Relaxed structures from a DFT study of Si on Ga's site at the Sb core of the 30° Shockley partial in GaSb (F-43m)

They can include metastable forms and reference structures, such as a clean host or a free molecule. Learned potentials proposed many of the starting structures, and made any amorphous part.

The defect in the dipole's cell (Ga287Sb288Si, charge -1), relaxed in r2SCAN:
576
Lattice="23.1983 -21.2788 1.0439 21.9976 21.2788 -0.9209 0 0 17.3492" pbc="T T T"
Sb 13.518 10.171 -0.383
Ga 31.081 11.095 -0.317
Sb 18.605 6.637 -0.196
Sb 26.135 6.631 -0.163
Ga 21.117 7.514 -0.16
Ga 28.629 7.519 -0.222
Sb 21.09 10.17 -0.174
Sb 28.599 10.172 -0.228
Ga 16.042 11.051 -0.246
Ga 23.598 11.053 -0.169
Sb 16.069 13.715 -0.216
Ga 26.107 14.6 -0.167
Sb 23.712 3.088 -0.078
Ga 18.672 3.983 -0.124
Ga 26.205 3.978 -0.105
Sb 23.604 13.709 -0.132
Ga 18.593 14.594 -0.141
Sb 18.657 17.252 -0.052
Sb 26.145 17.253 -0.086
Ga 21.18 18.151 -0.022
Ga 23.832 0.435 0.052
Ga 16.365 0.453 0.064
Sb 13.877 -0.453 0.161
Ga 13.984 -3.128 0.303
Ga 29.064 -3.097 0.265
Sb 31.693 -7.511 0.436
Sb 34.226 -3.88 0.434
Ga 11.579 -6.689 0.461
Ga 34.209 -6.567 0.537
Sb 11.532 -4.057 0.466
Sb 9.081 -7.55 0.634
Ga 6.643 -3.125 0.764
Ga 36.771 -3.038 0.931
Sb 6.807 -0.465 0.984
Ga 4.338 0.45 1.027
Sb 44.578 -0.461 1.197
Ga 42.109 0.447 1.256
Sb 4.59 3.106 1.31
Sb 36.931 -0.391 1.408
Ga 7.148 3.963 1.391
Sb 7.19 6.631 1.49
Ga 37.317 4.057 1.623
Sb 37.356 6.696 1.657
Ga 9.723 7.485 1.695
Sb 34.831 3.223 1.825
Ga 32.363 7.578 1.795
Sb 32.341 10.218 1.821
Ga 12.256 11.092 1.756
Sb 10.253 -0.556 1.864
Sb 12.364 2.979 1.867
Sb 14.8 6.611 1.87
Sb 29.89 6.644 1.936
Sb 17.308 10.166 1.937
Ga 14.877 3.944 1.967
Ga 29.949 3.987 2.004
Sb 22.379 6.629 2.017
Ga 17.321 7.503 1.959
Ga 24.881 7.513 2.007
Sb 24.851 10.167 1.995
Ga 19.826 11.05 1.991
Ga 27.35 11.057 1.951
Sb 19.843 13.71 2.03
Sb 27.348 13.709 1.986
Ga 22.357 14.599 2.047
Sb 32.518 -0.437 2.13
Sb 19.944 3.094 2.067
Sb 27.465 3.091 2.066
Ga 22.446 3.975 2.078
Sb 22.412 17.256 2.136
Ga 24.925 18.156 2.11
Sb 25.132 -0.454 2.211
Ga 20.082 0.444 2.229
Ga 27.623 0.437 2.168
Sb 17.59 -0.449 2.26
Si 12.596 0.375 2.289
Sb 20.263 -18.166 2.385
Ga 22.77 -17.269 2.354
Sb 22.835 -14.613 2.433
Ga 25.348 -13.728 2.448
Ga 22.831 -6.641 2.439
Sb 22.77 -3.987 2.368
Ga 17.74 -3.102 2.384
Ga 25.272 -3.106 2.374
Ga 17.85 -13.704 2.493
Sb 17.853 -11.054 2.516
Sb 25.37 -11.069 2.476
Ga 20.352 -10.176 2.472
Ga 27.887 -10.193 2.525
Sb 20.329 -7.522 2.452
Sb 27.879 -7.533 2.495
Ga 15.302 -6.65 2.523
Sb 15.256 -3.996 2.461
Sb 30.352 -3.983 2.477
Ga 32.861 -3.055 2.529
Ga 12.838 -10.173 2.639
Sb 12.807 -7.522 2.646
Ga 30.394 -6.644 2.577
Ga 10.327 -3.08 2.645
Sb 32.946 -11.11 2.69
Sb 35.476 -7.505 2.742
Ga 34.806 0.709 2.658
Ga 7.844 -6.676 2.831
Sb 7.866 -4.035 2.896
Ga 38.009 -6.655 2.985
Sb 38.063 -3.993 3.073
Ga 40.613 -3.129 3.17
Sb 3.094 -0.453 3.196
Ga 8.2 0.426 3.19
Ga 0.609 0.449 3.275
Sb 40.88 -0.474 3.406
Ga 38.416 0.392 3.508
Sb 8.409 3.07 3.587
Sb 38.539 3.083 3.732
Ga 36.108 7.579 3.835
Sb 11.002 6.553 3.894
Ga 10.973 3.854 3.953
Ga 33.627 4.178 3.984
Sb 33.59 6.786 3.976
Ga 13.513 7.495 4.012
Sb 13.518 10.175 3.954
Ga 31.097 11.067 4.02
Sb 18.601 6.632 4.145
Ga 28.637 7.526 4.111
Sb 28.602 10.176 4.109
Ga 16.039 11.058 4.093
Sb 16.061 13.726 4.124
Sb 16.164 3.093 4.178
Sb 31.21 3.095 4.156
Ga 18.677 3.979 4.221
Ga 26.206 3.973 4.229
Sb 26.144 6.629 4.171
Ga 21.113 7.512 4.177
Sb 21.09 10.168 4.162
Ga 23.597 11.054 4.167
Sb 23.607 13.71 4.204
Ga 18.586 14.597 4.202
Ga 26.112 14.601 4.172
Ga 31.277 0.412 4.308
Sb 23.715 3.089 4.256
Sb 18.642 17.256 4.298
Sb 26.156 17.257 4.256
Ga 21.165 18.153 4.318
Sb 28.809 -0.456 4.389
Sb 21.382 -0.449 4.386
Ga 23.871 0.437 4.368
Ga 16.304 0.45 4.407
Sb 24.008 -18.164 4.513
Ga 26.535 -17.272 4.528
Sb 19.013 -3.988 4.55
Ga 21.505 -3.102 4.523
Sb 13.786 -0.45 4.516
Ga 19.022 -17.272 4.571
Sb 19.085 -14.614 4.642
Sb 26.601 -14.613 4.618
Ga 21.587 -13.726 4.609
Sb 21.602 -11.069 4.637
Ga 24.109 -10.186 4.64
Sb 24.091 -7.53 4.617
Ga 26.601 -6.654 4.648
Ga 19.071 -6.641 4.618
Sb 26.545 -3.998 4.566
Ga 13.982 -3.127 4.62
Ga 29.051 -3.102 4.608
Ga 29.127 -13.736 4.689
Sb 29.159 -11.069 4.709
Ga 16.602 -10.174 4.693
Sb 16.577 -7.525 4.676
Sb 14.11 -11.062 4.773
Ga 31.685 -10.189 4.83
Sb 31.698 -7.509 4.772
Ga 11.547 -6.628 4.832
Sb 11.496 -3.961 4.849
Sb 34.243 -3.883 4.768
Ga 34.217 -6.569 4.871
Sb 9.077 -7.566 4.978
Ga 6.666 -3.136 5.11
Ga 36.812 -3.082 5.246
Ga 34.891 0.704 5.171
Sb 6.864 -0.472 5.299
Ga 4.384 0.453 5.365
Sb 44.525 -0.456 5.546
Ga 42.043 0.447 5.63
Sb 4.59 3.111 5.65
Sb 37.17 -0.462 5.69
Ga 7.132 3.991 5.738
Sb 7.187 6.65 5.828
Ga 37.343 4.063 5.911
Sb 37.364 6.7 5.976
Ga 9.727 7.482 6.028
Sb 34.873 3.202 6.072
Ga 12.255 11.094 6.094
Sb 12.313 3.028 6.207
Sb 14.799 6.616 6.212
Ga 32.356 7.582 6.181
Sb 32.342 10.217 6.184
Ga 14.843 3.948 6.306
Ga 29.94 3.988 6.303
Sb 29.883 6.644 6.275
Ga 17.32 7.505 6.298
Ga 24.881 7.507 6.339
Sb 17.308 10.167 6.271
Sb 24.845 10.16 6.331
Ga 19.827 11.047 6.328
Ga 27.344 11.041 6.291
Sb 27.33 13.689 6.331
Sb 32.743 -0.378 6.412
Sb 19.953 3.093 6.406
Sb 27.459 3.089 6.405
Ga 22.453 3.973 6.416
Sb 22.38 6.627 6.352
Sb 19.845 13.705 6.363
Ga 22.357 14.596 6.382
Ga 24.918 18.157 6.444
Ga 20.116 0.442 6.532
Ga 27.576 0.435 6.546
Sb 22.409 17.253 6.466
Sb 17.634 -0.456 6.55
Sb 25.1 -0.458 6.568
Sb 20.25 -18.164 6.726
Ga 22.762 -17.268 6.694
Sb 22.768 -3.99 6.705
Ga 17.753 -3.109 6.71
Ga 25.268 -3.11 6.712
Sb 22.831 -14.611 6.772
Ga 17.857 -13.703 6.822
Ga 25.344 -13.724 6.786
Sb 25.371 -11.064 6.813
Ga 20.354 -10.176 6.808
Sb 20.328 -7.523 6.789
Sb 27.887 -7.522 6.833
Ga 15.316 -6.654 6.846
Ga 22.829 -6.644 6.777
Sb 15.269 -3.997 6.78
Sb 30.375 -3.96 6.809
Ga 12.515 0.419 6.757
Sb 17.856 -11.054 6.851
Ga 27.89 -10.185 6.867
Sb 12.836 -7.576 6.939
Ga 30.406 -6.628 6.911
Ga 32.889 -3.015 6.852
Sb 32.946 -11.112 7.025
Ga 12.851 -10.215 6.952
Sb 35.471 -7.504 7.083
Ga 10.306 -3.24 7.14
Ga 7.826 -6.715 7.174
Ga 38 -6.651 7.334
Sb 7.818 -4.078 7.266
Sb 38.042 -3.987 7.438
Ga 40.585 -3.114 7.517
Sb 3.081 -0.451 7.502
Ga 0.613 0.455 7.577
Ga 7.925 0.463 7.56
Sb 10.28 -0.669 7.823
Sb 40.758 -0.449 7.788
Ga 38.274 0.488 7.937
Sb 8.385 3.08 7.923
Sb 38.507 3.148 8.082
Sb 10.985 6.573 8.247
Ga 36.115 7.554 8.169
Ga 10.968 3.885 8.298
Ga 33.64 4.01 8.296
Sb 33.627 6.666 8.302
Sb 13.516 10.176 8.291
Ga 13.507 7.497 8.351
Sb 28.596 10.159 8.449
Ga 16.041 11.052 8.429
Ga 31.079 11.074 8.362
Sb 16.171 3.084 8.503
Sb 31.174 3.12 8.483
Sb 18.607 6.637 8.481
Sb 26.133 6.626 8.511
Ga 21.118 7.513 8.514
Ga 28.628 7.509 8.452
Sb 21.088 10.168 8.5
Ga 23.595 11.05 8.506
Sb 16.067 13.716 8.457
Sb 23.595 13.705 8.545
Ga 18.59 14.594 8.532
Ga 26.097 14.593 8.515
Ga 31.4 0.477 8.555
Sb 23.714 3.085 8.597
Ga 18.673 3.983 8.551
Ga 26.206 3.974 8.569
Sb 26.123 17.247 8.598
Sb 18.65 17.252 8.62
Ga 21.17 18.152 8.649
Sb 21.357 -0.452 8.729
Sb 28.907 -0.448 8.69
Ga 16.446 0.444 8.725
Ga 23.84 0.432 8.717
Sb 24.007 -18.162 8.849
Sb 14 -0.487 8.801
Ga 19.017 -17.265 8.916
Ga 26.531 -17.267 8.868
Ga 21.582 -13.722 8.948
Sb 19.01 -3.992 8.887
Sb 26.552 -3.989 8.902
Ga 21.501 -3.104 8.86
Ga 29.063 -3.099 8.94
Sb 19.078 -14.606 8.983
Sb 26.601 -14.609 8.953
Ga 29.128 -13.738 9.036
Sb 21.602 -11.064 8.976
Ga 16.597 -10.184 9.028
Ga 24.109 -10.182 8.979
Sb 16.573 -7.532 9.011
Sb 24.095 -7.524 8.955
Ga 19.067 -6.646 8.955
Ga 26.607 -6.647 8.985
Ga 14.03 -3.15 8.967
Sb 14.106 -11.082 9.11
Sb 29.158 -11.071 9.051
Sb 31.693 -7.509 9.11
Sb 34.226 -3.878 9.109
Ga 31.683 -10.19 9.166
Ga 11.611 -6.822 9.16
Ga 34.209 -6.565 9.211
Sb 11.619 -4.211 9.176
Sb 9.08 -7.575 9.319
Ga 6.615 -3.126 9.461
Ga 36.772 -3.035 9.604
Sb 6.648 -0.455 9.666
Ga 4.21 0.471 9.736
Sb 44.558 -0.459 9.854
Ga 42.094 0.449 9.919
Sb 4.566 3.114 9.997
Sb 36.935 -0.389 10.081
Ga 7.13 3.966 10.097
Sb 7.182 6.633 10.176
Ga 37.317 4.059 10.298
Sb 37.354 6.698 10.332
Ga 9.716 7.493 10.379
Ga 12.255 11.095 10.432
Sb 12.361 3.03 10.519
Sb 34.831 3.223 10.5
Sb 14.813 6.63 10.543
Ga 32.362 7.566 10.471
Sb 32.345 10.202 10.498
Ga 14.865 3.969 10.631
Sb 29.888 6.635 10.611
Ga 17.329 7.516 10.634
Sb 17.311 10.175 10.611
Ga 27.345 11.044 10.626
Sb 19.95 3.093 10.741
Sb 27.463 3.088 10.741
Ga 29.947 3.981 10.68
Sb 22.38 6.628 10.69
Ga 24.88 7.509 10.681
Sb 24.846 10.161 10.67
Ga 19.827 11.053 10.666
Sb 19.838 13.711 10.704
Sb 27.338 13.693 10.662
Ga 22.348 14.596 10.723
Sb 10.356 -0.687 10.798
Sb 32.518 -0.436 10.806
Ga 27.617 0.433 10.844
Ga 22.448 3.975 10.751
Sb 22.392 17.252 10.81
Ga 24.896 18.151 10.79
Sb 17.656 -0.455 10.922
Sb 25.124 -0.454 10.888
Ga 12.741 0.418 10.949
Ga 20.127 0.444 10.895
Ga 22.762 -17.265 11.03
Sb 22.767 -3.986 11.044
Ga 25.27 -3.107 11.049
Sb 20.256 -18.164 11.059
Sb 22.831 -14.609 11.108
Ga 25.344 -13.725 11.124
Ga 20.35 -10.174 11.148
Sb 20.326 -7.521 11.128
Ga 22.828 -6.641 11.115
Sb 15.286 -4.013 11.135
Ga 17.762 -3.109 11.053
Ga 17.848 -13.702 11.169
Sb 17.85 -11.051 11.194
Sb 25.368 -11.067 11.152
Ga 27.886 -10.192 11.208
Sb 27.877 -7.532 11.174
Ga 15.325 -6.665 11.192
Sb 30.352 -3.984 11.153
Ga 32.86 -3.055 11.205
Ga 12.863 -10.251 11.31
Sb 12.861 -7.624 11.32
Ga 30.393 -6.646 11.254
Ga 10.36 -3.292 11.317
Ga 34.808 0.709 11.334
Sb 32.941 -11.104 11.367
Sb 35.475 -7.503 11.416
Ga 7.832 -6.698 11.509
Sb 7.844 -4.059 11.58
Ga 38.008 -6.654 11.659
Sb 38.062 -3.992 11.747
Ga 40.611 -3.127 11.845
Ga 8.065 0.397 11.791
Sb 2.994 -0.458 11.883
Ga 0.537 0.456 11.952
Sb 40.883 -0.472 12.082
Ga 38.418 0.394 12.184
Sb 8.44 3.03 12.248
Sb 38.537 3.086 12.41
Ga 36.113 7.568 12.523
Ga 11.004 3.868 12.618
Sb 10.997 6.561 12.575
Sb 13.517 10.178 12.628
Ga 33.626 4.176 12.661
Sb 33.591 6.784 12.654
Ga 13.513 7.498 12.683
Ga 31.094 11.06 12.692
Sb 16.167 3.088 12.836
Sb 31.209 3.094 12.833
Sb 18.606 6.635 12.817
Sb 26.142 6.626 12.847
Ga 28.635 7.52 12.786
Sb 21.09 10.168 12.836
Sb 28.6 10.169 12.783
Ga 16.039 11.061 12.768
Ga 23.596 11.052 12.842
Sb 16.059 13.728 12.8
Ga 26.104 14.597 12.846
Sb 23.713 3.088 12.932
Ga 18.671 3.981 12.888
Ga 26.204 3.971 12.905
Ga 21.115 7.513 12.851
Sb 23.602 13.707 12.878
Ga 18.584 14.598 12.878
Sb 26.146 17.25 12.922
Ga 31.275 0.412 12.985
Sb 18.638 17.256 12.974
Ga 21.158 18.153 12.998
Sb 28.805 -0.456 13.066
Sb 21.378 -0.447 13.079
Ga 16.378 0.441 13.058
Ga 23.868 0.436 13.052
Sb 23.993 -18.162 13.191
Ga 19.019 -17.27 13.249
Ga 26.521 -17.265 13.215
Sb 19.013 -3.986 13.234
Sb 26.541 -3.996 13.243
Ga 21.504 -3.1 13.203
Sb 13.92 -0.468 13.175
Sb 19.082 -14.611 13.319
Sb 26.595 -14.608 13.296
Ga 21.583 -13.724 13.286
Sb 21.598 -11.066 13.314
Ga 24.105 -10.184 13.317
Sb 24.087 -7.528 13.294
Ga 26.598 -6.652 13.325
Ga 19.071 -6.639 13.299
Ga 14.01 -3.127 13.286
Ga 29.048 -3.102 13.284
Ga 29.127 -13.746 13.381
Sb 29.159 -11.076 13.391
Ga 16.601 -10.169 13.375
Sb 16.576 -7.519 13.365
Sb 31.697 -7.511 13.45
Sb 34.244 -3.883 13.444
Sb 14.117 -11.077 13.471
Ga 31.684 -10.191 13.511
Ga 11.593 -6.731 13.474
Ga 34.217 -6.571 13.547
Sb 11.571 -4.103 13.498
Sb 9.088 -7.576 13.648
Ga 6.641 -3.113 13.78
Ga 34.895 0.703 13.848
Ga 36.813 -3.082 13.922
Sb 6.767 -0.457 13.964
Ga 4.308 0.45 14.017
Sb 44.509 -0.457 14.243
Ga 42.032 0.446 14.317
Sb 4.584 3.101 14.321
Sb 37.175 -0.463 14.368
Ga 7.154 3.926 14.417
Sb 7.195 6.604 14.504
Ga 37.343 4.063 14.594
Sb 34.873 3.201 14.75
Sb 37.364 6.7 14.667
Ga 9.726 7.469 14.713
Sb 10.206 -0.64 14.827
Ga 12.254 11.089 14.771
Sb 12.358 3.014 14.854
Sb 14.811 6.628 14.879
Ga 32.355 7.586 14.857
Sb 17.313 10.174 14.945
Sb 32.342 10.221 14.86
Ga 14.853 3.965 14.963
Ga 29.939 3.99 14.979
Sb 22.38 6.628 15.027
Sb 29.883 6.645 14.951
Ga 17.327 7.515 14.968
Ga 24.881 7.51 15.014
Sb 24.848 10.163 15.006
Ga 27.347 11.049 14.963
Ga 19.83 11.051 15.002
Sb 19.847 13.708 15.039
Sb 27.341 13.698 14.997
Sb 32.744 -0.378 15.086
Sb 19.948 3.094 15.078
Sb 27.457 3.09 15.081
Ga 22.448 3.974 15.09
Ga 22.358 14.597 15.057
Sb 22.413 17.253 15.141
Ga 24.922 18.155 15.115
Ga 20.104 0.444 15.23
Ga 27.573 0.436 15.224
Sb 25.095 -0.457 15.251
Sb 17.618 -0.448 15.255
Ga 12.542 0.379 15.302
Sb 20.246 -18.165 15.403
Ga 22.756 -17.268 15.374
Sb 22.828 -14.61 15.449
Sb 22.764 -3.987 15.386
Ga 17.746 -3.101 15.393
Ga 25.265 -3.108 15.391
Ga 17.855 -13.7 15.502
Ga 25.341 -13.722 15.465
Sb 17.853 -11.051 15.533
Sb 25.37 -11.063 15.489
Ga 20.352 -10.173 15.488
Ga 27.889 -10.185 15.543
Sb 20.325 -7.52 15.471
Sb 27.887 -7.522 15.508
Ga 15.309 -6.637 15.535
Ga 22.826 -6.642 15.456
Sb 15.259 -3.978 15.473
Sb 30.375 -3.96 15.484
Ga 32.889 -3.015 15.527
Ga 12.852 -10.209 15.647
Sb 12.835 -7.572 15.642
Ga 30.406 -6.627 15.587
Sb 32.945 -11.122 15.706
Ga 10.322 -3.119 15.656
Sb 35.47 -7.508 15.76
Ga 7.834 -6.685 15.835
Sb 7.852 -4.049 15.908
Ga 38 -6.653 16.011
Sb 38.042 -3.988 16.115
Ga 40.586 -3.117 16.197
Sb 3.089 -0.456 16.19
Ga 8.188 0.35 16.195
Ga 0.622 0.451 16.269
Sb 40.76 -0.452 16.476
Ga 38.276 0.484 16.619
Sb 8.424 3.012 16.601
Sb 38.509 3.143 16.761
Ga 10.976 3.844 16.93
Sb 11.002 6.545 16.926
Ga 36.111 7.569 16.857
Ga 33.641 4.014 16.971
Sb 33.626 6.671 16.978
Ga 13.512 7.491 17.02
Ga 31.402 0.479 17.229
Sb 16.166 3.094 17.169
Sb 31.175 3.123 17.158
Sb 21.344 -0.449 17.422
Sb 28.91 -0.447 17.363
Sb 24.013 -18.164 17.522
Ga 26.539 -17.27 17.54
Ga 21.494 -3.102 17.541
Ga 19.018 -17.267 17.593
Sb 26.604 -14.612 17.628
Ga 21.582 -13.723 17.626
Sb 24.096 -7.525 17.63
Ga 19.059 -6.64 17.638
Sb 19 -3.986 17.57
Sb 26.554 -3.988 17.577
Sb 19.079 -14.608 17.659
Ga 29.134 -13.749 17.7
Sb 21.603 -11.066 17.651
Sb 29.16 -11.079 17.72
Ga 16.592 -10.175 17.709
Ga 24.11 -10.182 17.654
Sb 16.563 -7.523 17.697
Ga 26.607 -6.646 17.659
Sb 14.097 -11.062 17.809
Ga 31.683 -10.191 17.841
